DFT results

Task: estimate the r2SCAN meta-GGA result for an In atom (with a share of the trapped electrons; neighbours O at 2.09, 2.12, 2.14 and 2.23 Å; nearest metal In at 2.77 Å; 5.63 Å from the defect) at interstitial H (charge -1; as a hydroxyl; nearest metals Zn at 2.4 Å, Zn at 2.4 Å, Ga at 2.5 Å, In at 2.9 Å and Ga at 2.9 Å) in reduced-density amorphous InGaZnO4 (ρ = 5.53 g cm⁻³) (remark: a learned potential made the glass; metals trap two of the electrons, and in HSE06 such forms are almost never as stable as charge +1; includes a lasting rearrangement of the glass).
Answer: s-electron gain inside the atomic sphere vs. the same atom with no defect 0.07